When a neutral antimony-site vacancy (V_Sb) in IrSb3 (iridium triantimonide) [Im-3] (32-atom cell) is calculated with DFT (r2SCAN), the mean outward shift of the defect site's first shell of neighbours is 0.051 Å and the largest shift of a host atom is 0.422 Å.

We ran DFT-PBEsol on a neutral arsenic-site vacancy (V_As) in Sr2AsH [P4/mmm] (32-atom cell) and found that its mean outward shift of the defect site's first shell of neighbours is 0.081 Å and its largest shift of a host atom is 0.081 Å.

When a neutral oxygen-site vacancy (V_O) in Ba2OI2 [Ibam] (30-atom cell) is calculated with DFT (LDA), the mean outward shift of the defect site's first shell of neighbours is 0.203 Å and the largest shift of a host atom is 0.256 Å.

When a neutral Cd vacancy (site 3 of 5) in Cd5SeTe4 [Cm] (30-atom cell) is calculated with DFT-PBEsol, the mean outward shift of the defect site's first shell of neighbours is -0.084 Å and the largest shift of a host atom is 0.371 Å.

We ran DFT (r2SCAN) on a neutral aluminum-on-lanthanum antisite (Al_La) in LaAlSi [I41md] (30-atom cell) and found that its mean outward shift of the defect site's first shell of neighbours is -0.264 Å and its largest shift of a host atom is 1.615 Å.

When a neutral nitrogen-site vacancy (V_N) (site 2 of 3) in Sc4InN5 [R-3m] (30-atom cell) is calculated with DFT (r2SCAN), the mean outward shift of the defect site's first shell of neighbours is 0.048 Å and the largest shift of a host atom is 0.117 Å.

We ran DFT-PBE on a neutral oxygen-site vacancy (V_O) (next to 1 Zr) in Pb2ZrTiO6 (PZT 50/50) [Amm2] (30-atom cell) and found that its mean outward shift of the defect site's first shell of neighbours is 0.353 Å and its largest shift of a host atom is 0.635 Å.

We ran DFT (r2SCAN) on a neutral boron-on-aluminum antisite (B_Al) (site 1 of 3) in AlBP2 [P3m1] (48-atom cell) and found that its mean outward shift of the defect site's first shell of neighbours is -0.247 Å and its largest shift of a host atom is 0.396 Å.

We ran r2SCAN+D3(BJ) on a neutral bromine-site vacancy (V_Br) in SiS2-type beryllium bromide (30-atom cell) and found that its mean outward shift of the defect site's first shell of neighbours is 0.007 Å and its largest shift of a host atom is 0.344 Å.

When a neutral Ta vacancy in Ta2NbC3 [P-3m1] (24-atom cell) is calculated with DFT-PBEsol, the mean outward shift of the defect site's first shell of neighbours is 0.038 Å and the largest shift of a host atom is 0.111 Å.

We ran DFT-PBEsol on a neutral gold-site vacancy (V_Au) (next to 10 Au and 2 Ga) in Au5Ga [R32] (24-atom cell) and found that its mean outward shift of the defect site's first shell of neighbours is -0.073 Å and its largest shift of a host atom is 0.166 Å.

We ran DFT-PBEsol on a neutral tungsten-site vacancy (V_W) in TiWAs2 [Imm2] (under +1% of biaxial strain in the (010) plane ({100} on the underlying tetragonal axes), 36-atom cell) and found that its mean outward shift of the defect site's first shell of neighbours is -0.035 Å and its largest shift of a host atom is 0.101 Å.